Sc$_{4}$Y$_{2}$Ge$_{3}$O$_{2}$ [I4/mmm], neutral point defect H$_\text{i}$, 33-atom supercell, referenced to the pure elements by SevenNet-l3i5 (machine-learned potential) → defect formation energy -0.28 eV
Pb$_{4}$Se$_{3}$Te [I4/mmm], neutral point defect Te$_\text{i}$, 32-atom supercell, referenced to the pure elements by LDA (remark: doubtful: it includes the strain energy of another functional's geometry) → defect formation energy 1.28 eV
Al$_{2}$CoFe [P4/mmm], neutral point defect V$_\text{Fe}$, +2.25% biaxial (001) strain, 32-atom supercell, elemental reference states by PET-OMat-S (machine-learned potential) → defect formation energy 1.08 eV
AlTa$_{2}$Zr$_{3}$C$_{2}$ [P3m1], neutral point defect V$_\text{Zr}$ (site 2 of 3), 32-atom supercell, referenced to the pure elements by r2SCAN+rVV10+SOC → defect formation energy 5.67 eV
Y$_{3}$PO$_{3}$ [P$\bar{1}$], neutral point defect V$_\text{P}$, 28-atom supercell, referenced to the pure elements by r2SCAN → defect formation energy 4.43 eV
IrAg$_{2}$CaF$_{8}$ [P2/m], neutral point defect H$_\text{i}$, 36-atom supercell, referenced to the pure elements by r2SCAN (remark: doubtful) → defect formation energy 1.53 eV
AgIr$_{2}$LiO$_{6}$ [R3], neutral point defect Ag$_\text{Li}$, 40-atom supercell, referenced to the pure elements by PET-MAD-S 1.6 (machine-learned potential) → defect formation energy 3.66 eV
Al$_{4}$IrCaSi$_{2}$ [P4/mmm], neutral point defect Si$_\text{Al}$, 32-atom supercell, referenced to the pure elements by OFR2 (remark: doubtful: it includes the strain energy of another functional's geometry) → defect formation energy 0.72 eV
TlNi$_{2}$Se$_{2}$ [I4/mmm], neutral point defect Se$_\text{Ni}$, 25-atom supercell, referenced to the pure elements by PET-OMat-S (machine-learned potential) → defect formation energy 0.96 eV
Ni$_{4}$Pd$_{3}$IrSi$_{8}$ [Cm], neutral point defect C$_\text{i}$, 32-atom supercell, referenced to the pure elements by r2SCAN+rVV10 → defect formation energy 2.51 eV
Al$_{3}$Y$_{9}$N$_{2}$ [P$\bar{3}$m1], neutral point defect V$_\text{Al}$ (site 2 of 2), 28-atom supercell, referenced to the pure elements by HSE06 (remark: doubtful: it includes the strain energy of another functional's geometry) → defect formation energy 2.84 eV
AlAg$_{5}$ [Pmmn], neutral point defect V$_\text{Ag}$ (site 2 of 3), 24-atom host supercell, Al-rich regime by PBEsol → defect formation energy 0.84 eV
ZnAu$_{7}$Sr$_{2}$ [P$\bar{4}$m2], neutral point defect V$_\text{Au}$ (site 4 of 5), 30-atom supercell, referenced to the pure elements by PET-OMat-S (machine-learned potential) → defect formation energy 0.57 eV
InSc$_{4}$Y$_{2}$N$_{7}$ [Imm2], neutral point defect V$_\text{N}$ (site 1 of 7), 28-atom supercell, referenced to the pure elements by mBEEF (remark: doubtful: it includes the strain energy of another functional's geometry) → defect formation energy 2.69 eV
UPS [P4/nmm], neutral point defect P$_\text{S}$, 24-atom supercell, referenced to the pure elements by r2SCAN (remark: doubtful: it includes the strain energy of another functional's geometry) → defect formation energy 1.49 eV
TiZrGe$_{2}$Te$_{2}$ [P4mm], neutral point defect Zr$_\text{Ti}$, 24-atom supercell, referenced to the pure elements by PBEsol → defect formation energy -0.63 eV
BiSc$_{2}$LaO$_{6}$ [Pmm2], neutral point defect F$_\text{i}$, 30-atom supercell, referenced to the pure elements by r2SCAN → defect formation energy -1.65 eV
Al$_{4}$CuTi$_{5}$ [P4/mmm], neutral point defect Cu$_\text{Ti}$ (site 2 of 3), 40-atom supercell, referenced to the pure elements by r2SCAN → defect formation energy 0.81 eV
In$_{7}$N$_{2}$P$_{2}$Sb$_{3}$ [R3m], neutral point defect V$_\text{In}$ (site 1 of 7), 42-atom supercell, referenced to the pure elements by r2SCAN+SOC (remark: doubtful: it includes the strain energy of another functional's geometry) → defect formation energy 0.22 eV
HfGe$_{5}$N$_{8}$ [R$\bar{3}$m], neutral point defect V$_\text{N}$ (next to 3 Ge and 1 Hf), 28-atom supercell, referenced to the pure elements by AM05 (remark: doubtful: it includes the strain energy of another functional's geometry) → defect formation energy 1.57 eV
Zn$_{2}$MgSe$_{2}$Te [P3m1], neutral point defect V$_\text{Te}$ (next to 4 Zn), 48-atom supercell, referenced to the pure elements by PET-OMat-S (machine-learned potential) → defect formation energy 2.68 eV
antiperovskite PbLa$_{3}$C, neutral point defect V$_\text{Pb}$, 40-atom supercell, referenced to the pure elements by PBEsol → defect formation energy 3.69 eV
Ga$_{7}$InAs$_{8}$ [Pm], neutral point defect V$_\text{As}$ (site 8 of 8), 32-atom supercell, referenced to the pure elements by vdW-DF-cx (remark: doubtful: it includes the strain energy of another functional's geometry) → defect formation energy 2.94 eV
FeCo3 [I4/mmm], neutral Fe vacancy, 32-atom cell, Co-rich by r2SCAN → defect formation energy 1.96 eV
AlGa$_{6}$N$_{3}$P$_{4}$ [R3m], neutral point defect V$_\text{N}$ (site 2 of 3), 56-atom supercell, referenced to the pure elements by r2SCAN (remark: doubtful) → defect formation energy 2.73 eV
TaW$_{2}$VS$_{8}$ [P3m1], neutral native vanadium interstitial, 36-atom supercell, referenced to the pure elements by rVV10 (remark: doubtful: the cell's symmetry or starting geometry may have kept it from a lower structure) → defect formation energy 2.33 eV
Al$_{2}$In$_{3}$Sc$_{3}$N$_{8}$ [P3m1], neutral point defect O$_\text{i}$, 32-atom supercell, referenced to the pure elements by HSE06 → defect formation energy 0.44 eV
Al$_{8}$Cu$_{2}$MoW [P312], neutral point defect V$_\text{Cu}$ (next to 9 Al and 3 Mo), 36-atom supercell, referenced to the pure elements by HSE06 (remark: doubtful: it includes the strain energy of another functional's geometry) → defect formation energy 1.28 eV
copper(III) fluoride, neutral point defect V$_\text{Cu}$ in a sheet, 32-atom host supercell, F-rich regime by SevenNet-0 (machine-learned potential) → defect formation energy 1.21 eV
Co3CuAl2 [P4mm], neutral Al vacancy (next to 4 Al, 6 Co and 4 Cu), 24-atom cell, from the pure elements by MS0 (remark: doubtful: it includes the strain energy of another functional's geometry) → defect formation energy 1.99 eV
Ca$_{5}$Ba$_{4}$ [I4/mmm], neutral point defect Ca$_\text{i}$, 27-atom host supercell, Ca-rich regime by PBEsol → defect formation energy 1.48 eV
YSr$_{4}$Se$_{5}$ [I4/m], neutral point defect Sr$_\text{i}$, 30-atom supercell, referenced to the pure elements by r2SCAN → defect formation energy 4.89 eV